Simulation summary

At the r²SCAN+rVV10 level, Y₃TaO₇ (110) (C222₁) on LaVO₄ (001) (P2₁/c) shows a work of separation of 1.58 J/m², a shortest distance across of 2.03 Å and an interface dipole of -1.06 eV.
According to r²SCAN+rVV10, Mg (0001) (P6₃/mmc) on VB₂ (101̄1) (P6/mmm) has a work of separation of 2.35 J/m², a shortest distance across of 2.32 Å and a contact potential of -0.871 eV.
According to r²SCAN+rVV10, InP (110) (F4̄3m) on BaSnF₆ (011̄2) (R3̄) has a work of separation of 0.697 J/m², a shortest distance across of 2.09 Å and an interface dipole of -0.535 eV.
According to r²SCAN+rVV10, F-43m ThNiSn(110) on Pnma Sb2S3(100) has a work of separation of 1.81 J/m², a shortest distance across of 2.26 Å and an interface dipole of -0.919 eV.
According to r²SCAN+rVV10, CaZnF₄ (112) (I4₁/a) on SrSiO₃ (101̄) (C2/c) has a work of separation of 1.03 J/m², a shortest distance across of 1.90 Å and an interface dipole of -0.114 eV.
At the r²SCAN+rVV10 level, HfN (100) (Fm3̄m) on Hf (101̄1) (P6₃/mmc), coincidence cell 4 shows a work of separation of 2.84 J/m², a shortest distance across of 2.34 Å and a contact potential of -1.84 eV.
According to r²SCAN+rVV10, Cmcm ScSi(010) on Imm2 Cu2SnTe3(010), fit 4 has a work of separation of 1.11 J/m², a shortest distance across of 2.33 Å and a contact potential of -1.93 eV.
According to r²SCAN+rVV10, Y₅Si₃ (0001) (P6₃/mcm) on Li₂Se (111) (Fm3̄m) (remark: this method failed a lab check: work of separation) has a work of separation of 0.880 J/m².
According to r²SCAN+rVV10, TaO₂ (100) (P4₂/mnm) on GeAsSe (001) (Pnna) (remark: this method failed a lab check: work of separation) has a work of separation of 0.228 J/m².
At the r²SCAN+rVV10 level, RuO₂ (101) (P4₂/mnm) on PdTe (101̄0) (P6₃/mmc) shows a work of separation of 0.648 J/m², a shortest distance across of 2.06 Å and a contact potential of 0.416 eV.
According to r²SCAN+rVV10, P4/mmm FePt(100) on P21/c Pt5Se4(001) has a work of separation of 2.38 J/m², a shortest distance across of 2.56 Å and a contact potential of -0.633 eV.
At the r²SCAN+rVV10 level, LiBr (110) (Fm3̄m) on Y₂O₃ (110) (Ia3̄) shows a work of separation of 1.19 J/m², a shortest distance across of 1.86 Å and an interface dipole of 2.88 eV.
At the r²SCAN+rVV10 level, P-3m1 SnS2(0001) on R-3m GeSb2Te4(0001) shows a work of separation of 0.235 J/m², a shortest distance across of 3.58 Å and an interface dipole of 0.546 eV.
According to r²SCAN+rVV10, Fm-3m PbF2(111) on C2221 Y3TaO7(110) has a work of separation of 1.34 J/m², a shortest distance across of 2.28 Å and an interface dipole of -0.167 eV.
At the r²SCAN+rVV10 level, Ru (0001) (P6₃/mmc) on SrPd₅ (0001) (P6/mmm) shows a work of separation of 4.26 J/m², a shortest distance across of 2.69 Å and a contact potential of 0.0467 eV.
At the r²SCAN+rVV10 level, I4/mmm Ca4Sb2O(001) on Pm-3m Ca3BiN(100), fit 2 shows a work of separation of 1.10 J/m², a shortest distance across of 2.22 Å and an interface dipole of 0.368 eV.
At the r²SCAN+rVV10 level, ZrS (001) (P4/nmm) on RuAl (110) (Pm3̄m) shows a work of separation of 1.93 J/m², a shortest distance across of 2.25 Å and a contact potential of -1.48 eV.
According to r²SCAN+rVV10, F-43m CuI(110) on P4/nmm BaHfN2(001) has a work of separation of 0.833 J/m², a shortest distance across of 1.83 Å and an interface dipole of 2.01 eV.
According to r²SCAN+rVV10, RuSb₂ (110) (Pnnm) on CdZnTe₂ (100) (P4̄m2) [zincblende (110)] has a work of separation of 0.500 J/m², a shortest distance across of 2.93 Å and an interface dipole of -0.401 eV.
At the r²SCAN+rVV10 level, HfO₂ (001) (P4₂/nmc) on BaS (100) (Fm3̄m) shows a work of separation of 0.839 J/m², a shortest distance across of 2.42 Å and an interface dipole of 1.77 eV.
At the r²SCAN+rVV10 level, NaCl (100) (Fm3̄m) on Na₃AgO₂ (001) (Ibam) shows a work of separation of 0.471 J/m², a shortest distance across of 2.43 Å and an interface dipole of 2.04 eV.
At the r²SCAN+rVV10 level, RbDyS₂ (0001) (R3̄m) on ZrO₂ (101) (P4₂/nmc) shows a work of separation of 0.185 J/m², a shortest distance across of 3.04 Å and an interface dipole of -0.742 eV.
According to r²SCAN+rVV10, TiC (100) (Fm3̄m) on Li₃Sb (110) (Fm3̄m), coincidence cell 2 (remark: this method failed a lab check: work of separation) has a work of separation of 1.04 J/m².
According to r²SCAN+rVV10, Zn (0001) (P6₃/mmc) on Cu₃Au (111) (Pm3̄m) has a work of separation of 2.45 J/m², a shortest distance across of 2.60 Å and a contact potential of -0.779 eV.
According to r²SCAN+rVV10, HfB₂ (112̄0) (P6/mmm) on Ba₂ZnBi₂ (110) (Ibam) (remark: this method failed a lab check: work of separation) has a work of separation of 1.42 J/m².
At the r²SCAN+rVV10 level, TiO₂ (112) (I4₁/amd) on Sr₂TiO₄ (001) (I4/mmm) shows a work of separation of 0.845 J/m², a shortest distance across of 2.43 Å and an interface dipole of 1.81 eV.
According to r²SCAN+rVV10, GeO₂ (100) (P4₂/mnm) on WSe₂ (0001) (P6₃/mmc) has a work of separation of 0.320 J/m², a shortest distance across of 3.13 Å and an interface dipole of 0.558 eV.
According to r²SCAN+rVV10, NaCl (100) (Fm3̄m) on InSb (110) (F4̄3m) has a work of separation of 0.165 J/m², a shortest distance across of 3.33 Å and an interface dipole of -0.0448 eV.
At the r²SCAN+rVV10 level, Fm-3m NaBr(100) on P63/mmc InSe(0001) shows a work of separation of 0.181 J/m², a shortest distance across of 3.44 Å and an interface dipole of 0.0618 eV.
According to r²SCAN+rVV10, NaMgF₃ (010) (Pnma) on Sr₂TiO₄ (001) (I4/mmm) has a work of separation of 2.04 J/m², a shortest distance across of 1.99 Å and an interface dipole of 0.992 eV.
According to r²SCAN+rVV10, Hf(0001) on LiYF4(101) (scheelite structure) (remark: this method failed a lab check: a work of adhesion's change between two substrates) has a work of separation of 0.820 J/m², a work of adhesion (at most twice the metal's surface energy) of 0.820 J/m² and a contact angle of 128 degrees.
At the r²SCAN+rVV10 level, Gd₂O₃ (110) (Ia3̄) on Y₂O₃ (110) (Ia3̄) shows a work of separation of 3.05 J/m², a shortest distance across of 2.25 Å and an interface dipole of -0.244 eV.